Computed values

rev-vdW-DF2//r2SCAN+rVV10 run on bare Mo(110) slab, reaction [C3H5O]* + MoCl5 → Cl* + [C3H5O]MoCl4* at a full inhibitor layer of acetone (bound by acetone → C3H5O* + ½ H2; 4.6 per nm²), 1.54 nm² supercell (remark: not checked against measurements) finished: reaction energy (from the separated reactants to the adsorbed products) = -1.39 eV
r2SCAN+rVV10//rev-vdW-DF2 run on *NH3 → *NH2 + *H on Ru(0001) predosed with oxygen to 7.9 atoms nm⁻², surface cell area 1.02 nm² (remark: not checked against measurements) finished: reaction energy (each species adsorbed separately) = 0.80 eV
r2SCAN+rVV10//rev-vdW-DF2 run on HCHO(a) → CH2(a) + O(a) on the Si-terminated (10-12) face of NbSi2 (remark: not checked against measurements; the surface itself rearranges) finished: reaction energy (each species adsorbed separately) = -1.54 eV
optB88-vdW//rev-vdW-DF2 run on MoOCl2(a) → MoCl2(a) + O(a) on the Si-terminated (110) face of Mo3Si (remark: this method puts whole depositions too far uphill) finished: reaction energy (each species adsorbed separately) = 0.08 eV
optB88-vdW//rev-vdW-DF2 run on the reaction CCCC* → 2 C2* on Rh(111) (remark: not checked against measurements) finished: reaction energy (each species adsorbed separately) = 0.24 eV
r2SCAN+rVV10//rev-vdW-DF2 run on the reaction CH2CHCHC* → CHCHCHC* + H* on Al-terminated γ-TiAl(110) (remark: not checked against measurements; the slab's lower magnetic state isn't used) finished: reaction energy (each species adsorbed separately) = -0.77 eV
RPBE//r2SCAN+rVV10 run on H-passivated Si(001)-(2×1) with −1.5% biaxial in-plane strain, reaction H(g) + H* → H2(g) (abstraction by a radical) at a surface Si atom, 2.29 nm² surface cell (remark: not checked against measurements) finished: reaction energy (from the separated reactants to the separated products) = -1.21 eV, reaction energy (from the separated reactants to the adsorbed products, before desorption) = -1.21 eV, desorption energy of the gaseous product = 0.00 eV
optB88-vdW//rev-vdW-DF2 run on the reaction HCl* → Cl* + H* on Al/Ir-terminated IrAl(110) (remark: not checked against measurements) finished: reaction energy (each species adsorbed separately) = -1.32 eV
rev-vdW-DF2//r2SCAN+rVV10 run on bare TiN(100) slab, reaction [C4H9O3P]H* + HfCl4 → [C4H9O3P]HfCl3* + HCl at a full inhibitor layer of butylphosphonic acid (bound by BuPO3H2 → PC4H10O3* + ½ H2; 5.6 per nm²), less one molecule per cell,, 1.78 nm² supercell (remark: not checked against measurements) finished: reaction energy (from the separated reactants to the adsorbed products) = 0.96 eV
rev-vdW-DF2 run on step in which adsorbed CH3NC(CH3)NCH and adsorbed O react to give adsorbed CH3NC(CH3)NC and adsorbed OH on Ni(111) (remark: not checked against measurements) finished: reaction energy (each species adsorbed separately) = -0.16 eV
RPBE//rev-vdW-DF2 run on reaction Mo((CH3)3CN)2(HN(CH3)2)(N(CH3)2)(NH)* → Mo((CH3)3CN)2(N(CH3)2)(NH)* + HN(CH3)2* on Mo/N-terminated β-Mo2N(001) (remark: this method puts whole depositions too far uphill; the program warned about an electronic state) finished: reaction energy (each species adsorbed separately) = -1.96 eV
optB88-vdW//rev-vdW-DF2 run on reaction Rh(acac)2* → Rh(CH3C(O)CC(CH3)O)(acac)* + H* on Al/Rh-terminated RhAl(110), acac: acetylacetonate (remark: this method puts whole depositions too far uphill) finished: reaction energy (each species adsorbed separately) = -0.42 eV
RPBE//rev-vdW-DF2 run on Al(CH3)2Cl2(a) → Al(CH3)2Cl(a) + Cl(a) on the Al-terminated (110) face of Al3Ta (remark: this method puts whole depositions too far uphill) finished: reaction energy (each species adsorbed separately) = -0.01 eV
rev-vdW-DF2//r2SCAN+rVV10 run on bare C54-TiSi2(001), reaction Si(nPr)(OMe)3 → C6H15O3Si* + H* (by C-H scission; Si(nPr)(OMe)3 = trimethoxy(propyl)silane), 1.57 nm² cell (remark: not checked against measurements; the slab has a lower form) finished: reaction energy (from the separated reactants to the adsorbed products) = -1.11 eV
rev-vdW-DF2 run on cyclo[CH2CH2CH2CHCH]_ads → cyclo[CH2CH2CHCHCH]_ads + H_ads at the Ni/Si-terminated NiSi(111) surface (remark: not checked against measurements) finished: reaction energy (each species adsorbed separately) = -0.59 eV
rev-vdW-DF2//r2SCAN+rVV10 run on (2×1) Si0.5Ge0.5(100) with one hydrogen atom chemisorbed on each atom of the surface dimers, etch step (*Si)GeH3 + *Si-H → *Si + *Si + GeH4(g) (GeH4 leaving, with a neighbour's H; once the site has reacted with 2 H2), initial d(Ge-H) = 1.53, 1.53, 1.54 Å and d(Ge-Si) = 2.39 Å at the reacting Ge, 2.39 Å bond broken, cell area 1.22 nm² (remark: not checked against measurements; may include the relief of strain in an etched pit; one random arrangement of the alloy) finished: reaction energy (to the adsorbed products, before desorption) = 1.35 eV
optB88-vdW//r2SCAN+rVV10 run on amorphous SiO2 with 4.1 OH/nm², reaction O-H* + Hf(NEtMe)4 → O-Hf(NEtMe)3* + HNEtMe (Hf(NEtMe)4 = tetrakis(ethylmethylamido)hafnium) at a full inhibitor layer of (dimethylamino)trimethylsilane (bound by SiMe3(NMe2) + H* → SiC3H9* + C2H7N; 2.8 per nm²), 1.45 nm² supercell (remark: not checked against measurements; one patch of a glass that a learned potential made; the separated products may be too high; the slab has a lower form) finished: reaction energy (from the separated reactants to the separated products) = 0.08 eV
HSE06-D3(BJ)//r2SCAN+rVV10 run on clean Ge(001)-2×1, reaction BH3(g) → BH2* + H* (dissociative adsorption) at the two atoms of one dimer (bare Ge and bare Ge), 2.56 nm² cell (remark: not checked against measurements; other bonds change too) finished: reaction energy (from the separated reactants to the product) = -1.48 eV
rev-vdW-DF2 run on dissociation of adsorbed cyclo[CH2CH2CH2CH2CH2CH] into cyclo[CH2CH2CH2CH2CHCH]* and H* on Cu(111) (remark: not checked against measurements) finished: reaction energy (each species adsorbed separately) = -0.07 eV
r2SCAN+rVV10 run on amorphous Al2O3 with 7.2 OH per nm², reaction O-H* + Mo(NtBu)2(NMe2)2 → O-Mo(NtBu)(NHtBu)(NMe2)2* (Mo(NtBu)2(NMe2)2 = bis(tert-butylimido)bis(dimethylamido)molybdenum), 2.22 nm² cell (remark: not checked against measurements; one patch of a glass that a learned potential made; the product is barely a minimum; the slab has a lower form) finished: reaction energy (from the separated reactants to the adsorbed products) = -1.77 eV
RPBE//rev-vdW-DF2 run on surface reaction AlClF2_ads → AlF2_ads + Cl_ads on CoAl(110), Al/Co termination (remark: this method puts whole depositions too far uphill) finished: reaction energy (each species adsorbed separately) = -0.16 eV
rev-vdW-DF2 run on Ta(NH)F* → Ta(HF)N* on the N-terminated ε-TaN(10-11) surface (remark: this method puts whole depositions too far uphill) finished: reaction energy (each species adsorbed separately) = 3.10 eV
r2SCAN+rVV10//rev-vdW-DF2 run on Al(Me-amd)(CH3)2* → Al(Me-amd)(CH3)* + CH3* on the Al/Ni-terminated NiAl(110) surface, Me-amd: N,N'-dimethylacetamidinate (remark: this method puts whole depositions too far uphill) finished: reaction energy (each species adsorbed separately) = -0.10 eV
rev-vdW-DF2 run on decomposition of surface-bound W((CH3)3CN) to adsorbed W and adsorbed (CH3)3CN on tungsten (110) (remark: this method puts whole depositions too far uphill; a bond is so stretched that an adsorbate may be little more than its pieces; a ligand is bound by another atom than usual) finished: reaction energy (each species adsorbed separately) = -0.18 eV
ωB97M-V//r2SCAN+rVV10 run on amorphous HfO2 with 6.7 OH/nm², reaction [C4H10N]* + HfCl4 → Cl* + [C4H10N]HfCl3 at a full inhibitor layer of butylamine (bound by BuNH2 + OH* → C4H10N* + H2O; 4.2 per nm²), less one molecule per cell,, 1.19 nm² supercell (remark: not checked against measurements; one patch of a glass that a learned potential made) finished: reaction energy (from the separated reactants to the separated products) = -0.21 eV
RPBE//r2SCAN+rVV10 run on monolayer MoS2, with one top S in 16 missing, etch step SOCl2(g) → Cl (on 3 Mo) + SOCl (near the surface, with no covalent bond to it) (SOCl2 breaking its S-Cl bond), 1.40 nm² cell (remark: not checked against measurements; the path was followed in a higher electronic state) finished: reaction energy (from the separated reactants to the product) = 0.07 eV
rev-vdW-DF2 run on the reaction Co(CO)3(NO)* → Co(CO)3* + NO* on Co(0001) (remark: this method puts whole depositions too far uphill; a ligand is bound by another atom than usual) finished: reaction energy (each species adsorbed separately) = -0.21 eV
rev-vdW-DF2 run on loss of a C atom from CCHC* to the Ir(111) surface, leaving CHC* + C* (remark: not checked against measurements) finished: reaction energy (each species adsorbed separately) = 0.10 eV
r2SCAN+rVV10//rev-vdW-DF2 run on RuO3(OH)(a) → RuO4(a) + H(a) on the Al-terminated (100) face of RuAl (remark: this method puts whole depositions too far uphill; the surface itself rearranges) finished: reaction energy (each species adsorbed separately) = 0.68 eV
r2SCAN+rVV10//rev-vdW-DF2 run on the reaction SiCl2I2* → SiClI2* + Cl* on Mo/Si-terminated tetragonal MoSi2(110) (remark: not checked against measurements) finished: reaction energy (each species adsorbed separately) = -0.75 eV
RPBE//rev-vdW-DF2 run on the reaction CH2C* → CHC* + H* on Pt(111) (remark: not checked against measurements) finished: reaction energy (each species adsorbed separately) = 1.04 eV
PBE0-D3(BJ) on r2SCAN+rVV10 geometries run on amorphous HfSiO4, reaction Si-O + H2 → Si-H + H-O of one molecule with one Si-O bond, at one 1.59 Å bond picked for a low transition state, with the attacked Si bonded to 4 O, and the leaving O to 1 Si and 1 Hf at an angle of 103° to the bond (remark: the same calculation in r2SCAN+rVV10 missed its lab check on reaction energies; a learned potential made the glass; other bonds change too; the search is unsure in glasses with a metal; the attacked bond doesn't fully break) finished: reaction energy (from the free gas and the empty glass, negative if favourable) = 0.41 eV